Computed values

methylated a-SiO2 (SiOCH model) with 2.8 Si-CH3 and 1.4 OH per nm², reaction Ru(tmm)(CO)3 → Ru(tmm)(CO)2* + CO (Ru(tmm)(CO)3 = tricarbonyl(trimethylenemethane)ruthenium), 1.45 nm² periodic slab, gas held at 10 Pa by transition-state theory on r²SCAN+rVV10 (remark: this method missed its lab check on sticking probabilities; one patch of a glass that a learned potential made; the slab may have a lower form; with estimated vibrations) => log10 of net reaction events per site per second at 150 °C, disregarding competing reactions -15.6, log10 of net reaction events per site per second at 250 °C, disregarding competing reactions -12.7, log10 of net reaction events per site per second at 350 °C, disregarding competing reactions -10.8, log10 of net reaction events per site per second at 450 °C, disregarding competing reactions -9.3
clean (110) surface of tungsten, reaction Hf(NMe2)4 → Hf(NMe2)3* + NMe2* (Hf(NMe2)4 = tetrakis(dimethylamido)hafnium) at a full inhibitor layer of methanesulfonic acid (bound by MeSO3H → CH3SO3* + ½ H2; 6.1 per nm²), 1.48 nm² periodic slab, gas held at 10 Pa by transition-state theory on optB88-vdW//r²SCAN+rVV10 (remark: not checked against measurements; an inhibitor lifts off the surface, over an unknown barrier; from a constrained structure, not a true saddle; includes a rearrangement of the surface; the final products' energy is unknown; the inhibitors move aside, over an unknown barrier; with estimated vibrations) => log10 of net reaction events per site per second at 150 °C, disregarding competing reactions -43.5, log10 of net reaction events per site per second at 250 °C, disregarding competing reactions -36.5, log10 of net reaction events per site per second at 350 °C, disregarding competing reactions -31.8
a-Al2O3 with an OH site density of 7.2 sites/nm², reaction O-H* + MoCp2H2 → O-MoH2(C5H5)* + CpH (MoCp2H2 = bis(cyclopentadienyl)dihydridomolybdenum) at a full inhibitor layer of aniline (bound by aniline + OH* → C6H6N* + H2O; 4.5 per nm²), 1.11 nm² periodic slab, gas held at 10 Pa by transition-state theory on rev-vdW-DF2//r²SCAN+rVV10 (remark: not checked against measurements; from a constrained structure, not a true saddle; one patch of a glass that a learned potential made; the final products' energy is unknown; the slab has a lower form; with estimated vibrations) => log10 of net reaction events per site per second at 150 °C, disregarding competing reactions -89.4, log10 of net reaction events per site per second at 250 °C, disregarding competing reactions -72.4, log10 of net reaction events per site per second at 350 °C, disregarding competing reactions -60.9
amorphous Si3N4 with 4.3×10¹⁴ cm⁻² NH2 and 4.3×10¹⁴ cm⁻² NH, reaction NH2* + MeSH → SMe* + NH3 (MeSH = methanethiol), 1.16 nm² periodic slab, gas held at 10 Pa by transition-state theory on HSE06-D3(BJ)//r²SCAN+rVV10 (remark: r2SCAN+rVV10 missed its lab check on sticking probabilities; its edge-sharing tetrahedra may be unusually reactive; one patch of a glass that a learned potential made; the slab has a lower form) => log10 of net reaction events per site per second at 150 °C, disregarding competing reactions -6.3, log10 of net reaction events per site per second at 250 °C, disregarding competing reactions -5.1, log10 of net reaction events per site per second at 350 °C, disregarding competing reactions -4.2, log10 of net reaction events per site per second at 450 °C, disregarding competing reactions -3.6
Ru(0001)-(2×2)-O (0.25 ML, hcp sites), reaction Ru(EtCp)2 → C14H17Ru* + H* (by C-H scission, on the surface's metal atoms; Ru(EtCp)2 = bis(ethylcyclopentadienyl)ruthenium), 1.01 nm² periodic slab, gas held at 10 Pa by transition-state theory on optB88-vdW//r²SCAN+rVV10 (remark: r2SCAN+rVV10 missed its lab check on sticking probabilities; assumes that the H is carried off; crowded by its periodic images) => log10 of net reaction events per site per second at 150 °C, disregarding competing reactions 4.2, log10 of net reaction events per site per second at 250 °C, disregarding competing reactions 4.1, log10 of net reaction events per site per second at 350 °C, disregarding competing reactions 4.1, log10 of net reaction events per site per second at 450 °C, disregarding competing reactions 4.1
a-HfO2 with an OH site density of 6.7 sites/nm², reaction Hf(NMe2)4 → HfC8H24N4(H)* (in which the surface's O-H bond parts, with what it took from the surface in brackets; Hf(NMe2)4 = tetrakis(dimethylamido)hafnium) at a full inhibitor layer of hexanethiol (bound by HexSH + OH* → C6H13S* + H2O; 4.2 per nm²), less one molecule per cell,, 1.19 nm² periodic slab, gas held at 10 Pa by transition-state theory on optB88-vdW//r²SCAN+rVV10 (remark: not checked against measurements; from a constrained structure, not a true saddle; one patch of a glass that a learned potential made; the product can fall back, so it assumes a further step that takes 1 s; the reference layer relaxed to a lower form; the top may be a constrained point on the way into the layer; with estimated vibrations) => log10 of net reaction events per site per second at 150 °C, disregarding competing reactions -6.7, log10 of net reaction events per site per second at 250 °C, disregarding competing reactions -9.4, log10 of net reaction events per site per second at 350 °C, disregarding competing reactions -11.2